DFT results

With HSE06-D3(BJ)//r2SCAN+rVV10, we obtain for the reaction SiHCl3(g) → SiCl3* + H* (dissociative adsorption) at the two atoms of one dimer (bare Si and bare Si) on bare Si(001)-2×1 surface (2.36 nm² surface cell) (remark: r2SCAN+rVV10 missed its lab check on barriers) an activation barrier (from the adsorbed state) of 0.30 eV, a transition-state energy (relative to the separated reactants) of -0.24 eV, a reverse barrier of 2.41 eV and an overall barrier (largest rise from any state to a later one) of 0.30 eV.
With HSE06-D3(BJ)//r2SCAN+rVV10 with a ωB97M-V cluster correction, we obtain for the reaction O-WCl4* + H2O → O-WCl3(OH)* + HCl (co-reactant's ligand exchange; following O-H* + WCl5 → O-WCl4* + HCl; the grafted W is bonded to one O and one OH of the surface) on hydroxylated (101) surface of α-cristobalite SiO₂, 4.9 OH nm⁻², all single silanols (1.63 nm² surface cell) (remark: r2SCAN+rVV10 missed its lab check on barriers; the saddle may be that of another motion) an activation barrier (from the adsorbed state) of 1.11 eV, a transition-state energy (relative to the separated reactants) of -0.21 eV, a reverse barrier (from the adsorbed products) of 0.01 eV and an overall barrier (largest rise from any state to a later one, desorption included) of 1.44 eV.
Calculations on the reaction Si2H6(g) → Si2H5* + H* (dissociative adsorption) at the two atoms of one dimer (bare Si and bare Si) on clean Si0.5Ge0.5(001)-2×1 (2.46 nm² cell) with rev-vdW-DF2//r2SCAN+rVV10 (remark: r2SCAN+rVV10 missed its lab check on barriers; one random arrangement of the alloy) yield an activation barrier (from the adsorbed state) of 0.34 eV, a transition-state energy (relative to the separated reactants) of -0.23 eV, a reverse barrier of 1.93 eV and an overall barrier (largest rise from any state to a later one) of 0.34 eV.
Calculations on the reaction C2H2N3* + H* → triazole at a full inhibitor layer of 1,2,4-triazole (bound by triazole + NH2* → C2H2N3* + NH3; 3.4 per nm²) on amorphous Si3N4 with 4.3 NH2 and 4.3 NH per nm² (1.16 nm² cell) with rev-vdW-DF2//r2SCAN+rVV10 (remark: r2SCAN+rVV10 missed its lab check on layers' densities and losses; a higher saddle may lie on the way; its edge-sharing tetrahedra may be unusually reactive; one patch of a glass that a learned potential made; the slab has a lower form) yield an activation barrier of 1.68 eV.